DFT results

We ran harmonic transition-state theory on optB88-vdW//rev-vdW-DF2 on the elementary step H$_2$O* + Cl* → HCl* + OH* on β-Mo$_2$N(001) with mixed Mo/N termination (remark: the same calculation in rev-vdW-DF2 missed its lab check on barriers) and found that its base-10 logarithm of the per-site reverse rate constant in s⁻¹ at 300 °C and unit coverages is 12.8.
When the reaction Ti-O + H2 → Ti-H + H-O of one molecule with one Ti-O bond in TiO$_2$ glass (for the bond that gave the lowest TS in the search) is calculated with rev-vdW-DF2 on r2SCAN+rVV10 geometries (remark: barely checked against measurements; a learned potential made the glass; probably about 0.2 eV too low, to judge by coupled cluster on molecules; the search is unsure in glasses with a metal; reducing the cations instead may be far more favourable; the attacked bond doesn't fully break; includes the molecule's move from another atom, where it may react more easily), the activation energy E$_a$ from the lowest-energy pre-reaction state at the bond is 0.43 eV.
When the first transition state in the aqueous cleavage of the Ge-O bond of GeH2(GeH3)-OH (a cluster model of germanium) by HCl (3 further explicit waters, etchant at 1 mol/L, its parts already together, associative path; at this point: Ge-Cl forms and 2 H transfers) is calculated with ωB97M-V/SMD//B3LYP-D4, the Wiberg bond index (WBI) for the Ge-O bond to the departing group is 0.62, the IAO atomic charge at the Ge centre is 0.64 e, the IAO partial charge of the leaving oxygen atom is -0.84 e and the Wiberg bond index of the forming Ge–Cl bond is 0.13.
When a free-standing (001) slab of polar orthorhombic (Pca21) HfO$_2$ with 6 cation layers (polar axis [001], (1×2) surface cell of 52 Å² with 3 × (F⁻ adsorbed on the P+ surface, F substituted for O on the P− surface)) is calculated with one-shot HSE06 on r2SCAN+rVV10 orbitals and geometries (remark: not checked against measurements; includes the effect of the field from its faces' net charge; it may have no barrier to the lower form; rough, as the bare film leaves this phase; only metastable), the surface charge-pair formation energy E$_f$ with respect to the clean film (per pair, HF in, H$_2$O out, favorable if negative) is -1.953 eV.
We ran r2SCAN+rVV10 on ZrO$_2$ (polar orthorhombic, No. 29) doped with Gd on 3.12% of cation sites and F on 1.56% of anion sites (no applied stress, Zr$_{31}$GdO$_{63}$F quasirandom supercell (one configuration), homogeneous reversal via polar-spacer layer interchange) and found that its mean anion–cation relative displacement is 0.570 Å and its Z* of an anion averaged over its travel is -1.95 e.
We ran DFT-r2SCAN on F on O's site in amorphous In-Ga oxide (In:Ga = 1:5) (at an O site originally bonded to Ga at 1.87 Å, Ga at 1.94 Å, In at 2.16 Å) (remark: a learned potential made the glass; not checked against measurements; one site in one model) and found that its reaction energy for filling the oxygen vacancy with ½F$_2$ (charge state 0 → +1, Fermi level at the CBM, negative if favorable) is -4.42 eV and its reaction energy for filling the oxygen vacancy with ½F$_2$ (charge state +2 → +1, Fermi level at the CBM, negative if favorable) is -4.86 eV.
When the aqueous cleavage of the Ge-Ge bond of Ge(GeH3)(OH)2-GeH3 (a cluster model of germanium) by acid hydrolysis with H3O⁺ (extra explicit H2O: 3, etchant: 1 mol/L, pathway: direct, no adduct) is calculated with ωB97M-V/SMD//B3LYP-D4 (remark: this method missed its lab check; the change with temperature is unreliable; probably too high, as the hydronium must stay beside the bond; ωB97M-V's barriers for Ge and SiGe are far above those from measured etch rates), the activation free energy at 80 °C (largest rise from the reactants or any earlier minimum) is 186.9 kJ mol⁻¹, the log10 of the reaction rate per bond in 1/s from the Eyring equation at 80 °C with 1 M etchant is -14.8, the activation free energy at 160 °C (largest rise from the reactants or any earlier minimum) is 204.3 kJ mol⁻¹ and the log10 of the reaction rate per bond in 1/s from the Eyring equation at 160 °C with 1 M etchant is -11.7.
When phosphorus at the boron position in c-boron nitride (1×10²⁰ cm⁻³ of defects in the +2 charge state, neglecting phonon-carrier scattering) is calculated with PBEsol (partly with r2SCAN force constants) + T-matrix and Boltzmann transport (remark: the same calculation in r2SCAN missed its lab check on dopants that give free carriers; the defect's scattering is probably a little low), the defect contribution to the mean phonon scattering rate at 3 THz is 0.077 ns⁻¹, the defect contribution to the mean phonon scattering rate at 4 THz is 0.26 ns⁻¹, the defect contribution to the mean phonon scattering rate at 6 THz is 1.7 ns⁻¹, the defect contribution to the mean phonon scattering rate at 8 THz is 7.8 ns⁻¹, the defect contribution to the mean phonon scattering rate at 12 THz is 120 ns⁻¹ and the defect contribution to the mean phonon scattering rate at 16 THz is 85 ns⁻¹.
When a C vacancy near the interface of SiO2 on 4H-SiC(11-20) (in 4H-SiC, d = 3.8 Å from interface 1, site CN = 4 (Si)) is calculated with DFT-HSE06 (remark: one site in one model; a metastable level; this method missed its lab check), the thermodynamic transition level ε(0/-1) relative to the 4H-SiC valence band maximum is 2.83 eV, the E$_{CBM}$ − ε(0/-1) in 4H-SiC is 0.30 eV, the (0/-1) charge transition level above the VBM of amorphous SiO$_2$ is 5.22 eV, the E$_C$ − E$_t$ (0/-1, a-SiO$_2$) is 2.25 eV, the thermodynamic transition level ε(-1/-2) relative to the 4H-SiC valence band maximum is 2.83 eV and the E$_{CBM}$ − ε(-1/-2) in 4H-SiC is 0.31 eV.
When the mean line of the regular Si atoms inside the amorphous SiO2 in a stack of Y$_2$O$_3$ on SiO$_2$ (both amorphous) is calculated with PBEsol on HSE06 geometries (remark: one small model of the interface; the frozen core made Si's shifts 12% too large in test molecules), the std. dev. over atoms of the initial-state Si 2p BE shift is 0.16 eV.
When the aqueous cleavage of the Sn-O bond of Sn(OH)3-OSn(OH)2CH3 (a cluster model of a tin-oxo resist) by HF2⁻ (with 3 more explicit water molecules and 1 mol dm⁻³ etchant, entering group attaches to the metal first, not the most favourable route found) is calculated with r2SCAN-D4/SMD//B3LYP-D4 (remark: this method missed its lab check; the metal has fewer neighbors than in many solids, so may react far more easily than its film; the metal may hold too few waters; ωB97M-V's barriers on metals are below measured ones; forms with a further bridge, which can be much lower, were left out), the activation free energy at 25 °C (largest rise from the reactants or any earlier minimum) is 56.5 kJ mol⁻¹.
We ran ωB97M-V//ωB97X-D3(BJ) on the gas-phase dissociation GeH3(SMe)⁻ → GeH2(SMe) + H⁻ (remark: not checked against measurements; the ion is at best metastable) and found that its dissociation energy D_0 is 2.35 eV.
When the intermediate in the aqueous cleavage of the Ge-Si bond of GeH2(SiH3)-SiH3 (a cluster model of SiGe) by HO2⁻ (keeping its O-O bond) (3 further explicit waters, etchant at 1 mol/L, direct path with no adduct; at this point: with the bond broken and a new group on the center) is calculated with B3LYP-D4/C-PCM, the r(Ge–Si_leaving) is 4.646 Å, the d(Ge–O) of the new bond is 1.868 Å and the angle subtended at the central atom by the added group and the leaving group is 53 degrees.
When the intermediate in the aqueous cleavage of the Ga-Sb bond of Ga(OH)2(H2O)-SbH2 (a cluster model of GaSb) by acid hydrolysis with H3O⁺ (3 further explicit waters, etchant at 1 mol/L, hydrolysis; at this point: with the bond whole and no new group other than water on the metal) is calculated with ωB97M-V/SMD//B3LYP-D4, the Wiberg bond index (WBI) for the Ga-Sb bond to the departing group is 0.73, the IAO atomic charge at the Ga centre is 1.18 e and the IAO partial charge of the leaving antimony atom is 0.69 e.
We ran DD-RSH-CAM on chlorine at the selenium position in 2H-molybdenum diselenide (P6$_3$/mmc, #194) (remark: not converged with the cell's size; this method missed its lab check on levels) and found that its emission bandwidth at 300 K for hole capture by a center of charge 0 is 0.22 eV.
When one Zn atom on a substrate-free 1H-MoS$_2$ single layer with an isolated S vacancy in the upper atomic plane of S (adatom arriving from the upper side, at its relaxed position) is calculated with r2SCAN+rVV10 (remark: this method missed its lab check), the z − z$_{mid}$, with z$_{mid}$ the mid-plane of the sheet is 1.80 Å.
When the dissociation of adsorbed CO$_2$ into adsorbed CO and O on O-precovered Rh(211) (15.0 O atoms per nm²) (periodic surface cell of 1.07 square nanometres) is calculated with harmonic transition-state theory on rev-vdW-DF2 (remark: this method missed its lab check on clean surfaces' barriers; an adsorbed state may be short-lived; the barrier may be too high, as the path starts above the reactants' lowest state; the layer rearranges into a higher form than its reference, and a lower one may exist; the search may have missed a lower arrangement of the layer), the base-10 logarithm of the per-site reverse rate constant in s⁻¹ at 300 °C and unit coverages is 7.9.
When the etch step (*O)3Si(CH3) + HCl(g) → (*O)2SiCl(CH3) + *OH (HCl breaking the Si-O back bond) on amorphous SiO2 with 4.1 Si-CH3 per nm² (at the Si that starts bonded to O at 1.61, O at 1.64, O at 1.66 and C at 1.84 Å, whose 1.66 Å bond breaks, 1.45 nm² cell) is calculated with HSE06-D3(BJ)//r2SCAN+rVV10 (remark: one patch of a glass that a learned potential made; one site of one small amorphous model), the computed initial thin-slab band gap including surface states is 6.96 eV, the E$_{HOMO}$ (slab, before reaction, vs. vacuum) is -7.94 eV, the energy of the lowest unoccupied state of the initial slab, referenced to vacuum is -0.98 eV and the computed E$_{gap}$ (thin slab, incl. surface states, TS) is 6.31 eV.
When germanium at the aluminum position in aluminum nitride (charge 0, spin 1/2, about Cs symmetry, nucleus: N with 3 Al at 1.86 to 1.89 Å and 1 Ge at 2.00 Å, 2.0 Å from the atom with the most spin) is calculated with r2SCAN on HSE06 geometries (remark: this charge is never the stable one), the ¹⁴N nuclear quadrupole coupling constant is 1.47 MHz and the spin density integrated over the atom's Voronoi cell is 0.133 electrons.
We ran B2GP-PLYP-D3(BJ)//ωB97X-D3(BJ) on the gas-phase ion-pair formation e⁻ + Ni(iPr-amd) → Ni⁻ + iPr-amd⁺ (rearranged) + e⁻ (iPr-amd: N,N'-diisopropylacetamidinato) (remark: not checked against measurements) and found that its minimum energy thermochemically required for the reaction at 0 K is 7.83 eV.
When missing oxygen atom in amorphous In-Ga-Zn oxide with In, Ga and Zn in the atomic ratio 2:3:1 (structure 6, 174 atoms per cell) is calculated with HSE06 (relaxed in HSE06) (remark: a learned potential made the glass; not checked against measurements; the RPA puts such levels lower in energy), the E$_c$ − E(+2/0), lowest-energy site for each charge state is -0.13 eV.
We ran rev-vdW-DF2 on interstitial O in the subsurface of Si-terminated TaSi$_2$(10$\bar{1}$2) (O adlayer at 4.9 at./nm² (5 at./cell), most weakly held atom buried at its energetically preferred site 2.15–4.3 Å down, rest of the layer still on the surface) and found that its O vib. freq. (fixed host, min. of 3 modes) is 283 1/cm, its O local vibrational mode (LVM) frequency, middle of three, host frozen is 457 1/cm and its vibrational wavenumber of O in the frozen host (highest of its three modes) is 686 1/cm.
When B–C bond cleavage (BC* → B* + C*) on the Al termination of RuAl(100) is calculated with harmonic transition-state theory on rev-vdW-DF2 (remark: this method missed its lab check on barriers), the log10 of the rate constant of the forward reaction in s⁻¹ at 200 °C is -8.7, the log10 of the rate constant of the forward reaction in s⁻¹ at 300 °C is -5.0, the log10 of the rate constant of the forward reaction in s⁻¹ at 400 °C is -2.3 and the base-10 logarithm of the per-site reverse rate constant in s⁻¹ at 300 °C and unit coverages is 7.8.
We ran DFT-r2SCAN on a Ga atom (bonded to 5 O at 1.90 to 2.00 Å) in amorphous In-Ga-Zn oxide (In:Ga:Zn = 2:1:1) (defect-free, quenched sample 6) (remark: such values missed their lab check; a learned potential made the glass) and found that its ⁷¹Ga NMR quadrupolar coupling parameter C_Q is 17.0 MHz and its electric field gradient asymmetry parameter is 0.32.
We ran DFT-r2SCAN on an O atom (bonded to 1 Ga and 3 Zn; 3.08 Å from the defect) at an O vacancy holding one H (charge +1; as H on metal; the missing O was bonded to 4 Zn; nearest metals Zn at 1.7 Å, Zn at 2.1 Å, Zn at 2.8 Å, Zn at 3.2 Å and Zn at 3.6 Å) in amorphous Ga-Zn-O with Ga:Zn = 1:5 (remark: such values missed their lab check; a learned potential made the glass; includes a lasting rearrangement of the glass) and found that its NQCC C_Q for ¹⁷O is 3.27 MHz and its electric field gradient asymmetry parameter is 0.13.
When an F atom (bonded to B; one of 2 alike) of intact adsorbed BF3 on pristine (0001) facet of α-phase Al$_2$O$_3$ (surface concentration Γ = 0.73 nm⁻²) is calculated with PBEsol ΔSCF on r2SCAN+rVV10 geometries (remark: its lab check passed, but had no case like this; partly dissociated, with a bond stretched by over 18%), the F 1s BE (vs. E$_{vac}$ of the adsorbate-free surface, one-point calibration to experiment) is 691.33 eV.
We ran B2GP-PLYP-D3(BJ)//ωB97X-D3(BJ) on gaseous TeBr3 (name: tellurium tribromide) (remark: not checked against measurements) and found that its first vertical ionization energy is 8.63 eV, its adiabatic ionization potential is 7.55 eV, its electron affinity (vertical) is 2.95 eV, its EA_adiab is 3.77 eV and its anion VDE is 3.87 eV.
When the reaction N-H* + MoCl5 → N-MoCl4* + HCl at a full inhibitor layer of CF3COOH (bound by CF3COOH + NH2* → C2O2F3* + NH3; 3.4 per nm²), less one molecule per cell, on amorphous Si$_3$N$_4$ with 4.3×10¹⁴ cm⁻² NH$_2$ and 4.3×10¹⁴ cm⁻² NH (1.16 nm² periodic slab model) is calculated with r2SCAN+rVV10 (remark: one patch of a glass that a learned potential made; the slab has a lower form), the reacting Mo···N separation at the transition state is 2.02 Å, the reacting N···H separation at the transition state is 1.68 Å, the reacting Mo···Cl separation at the transition state is 2.72 Å and the reacting H···Cl separation at the transition state is 1.36 Å.
We ran transition-state theory on r2SCAN+rVV10 on the reaction HfI4 → HfI3* + I* on bare cubic TaN(100), distorted (1.54 nm² cell, gas at 10 Pa) (remark: this method missed its lab check on sticking probabilities; a structure isn't fully relaxed; its electronic state is in doubt; the ideal slab's distortion is peculiar to this cell) and found that its log₁₀ of the forward reaction rate per surface site (s⁻¹) at 250 °C, back reaction ignored is 3.9.
We ran r2SCAN+rVV10 on ZrO$_2$ (polar orthorhombic, No. 29) doped with Ta on 3.12% of cation sites and N on 1.56% of anion sites (no applied stress, Zr$_{31}$TaO$_{63}$N quasirandom supercell (one configuration), homogeneous reversal via polar-spacer layer interchange) and found that its mean anion–cation relative displacement is 0.574 Å and its Z* of an anion averaged over its travel is -1.98 e.
We ran r2SCAN+rVV10 on the reaction Si-O + H2O → Si-OH + H-O of one molecule with one Si-O bond in Y$_2$Si$_2$O$_7$ glass (at one 1.64 Å bond picked as typical, with the attacked Si bonded to 4 O, and the leaving O to 1 Si and 2 Y at angles of 97° and 124° to the bond, in the product) (remark: a learned potential made the glass; other bonds change too) and found that its net charge on the attacked Si by Bader partitioning is 3.22 e, its Bader charge on the leaving O atom is -1.38 e, its atoms-in-molecules (AIM) net charge of the molecule's oxygen is -1.47 e and its Bader charge on the transferred H atom is 0.64 e.
When the reaction Si2H6(g) + H* → SiH3* + SiH4(g) (exchange with a surface group; the molecule's Si atom gives one of its own H atoms to the leaving group, and takes the surface's) at a surface Si atom on H-covered Si0.5Ge0.5(001)-2×1, strained to the lattice of Si (−2.0%) (2.36 nm² cell) is calculated with transition-state theory on ωB97M-V//r2SCAN+rVV10 with a CCSD(T) cluster correction (remark: not checked against measurements; one random arrangement of the alloy), the log10 of the rate in s⁻¹ per unoccupied site for gas-phase reactant at 1 Torr crossing the barrier at 400 °C is -9.5, the log10 of the rate in s⁻¹ per unoccupied site for gas-phase reactant at 1 Torr crossing the barrier at 600 °C is -6.7, the log10 of the rate in s⁻¹ per unoccupied site for gas-phase reactant at 1 Torr crossing the barrier at 800 °C is -4.9, the log10 of the rate in s⁻¹ per unoccupied site for gas-phase reactant at 1 Torr crossing the barrier at 1000 °C is -3.6, the log10 k (s⁻¹) for barrier crossing from the adsorbed state, 400 °C is -2.2 and the log10 k (s⁻¹) for barrier crossing from the adsorbed state, 600 °C is 1.2.